DFT results

Q: What does r2SCAN meta-GGA give for a (100) slab of Zn₅S₃Se₂ (Imm2, No. 44) (7.7 Å film)?
A: The ionization energy is 6.18 eV.

Task: estimate the HSE06+D3(BJ) result for a sheet of VSn₂S₂Se₄ (Cm, No. 8) (1 layer) (remark: doubtful: it includes the strain energy of another functional's geometry).
Answer: formation energy -0.40 eV per atom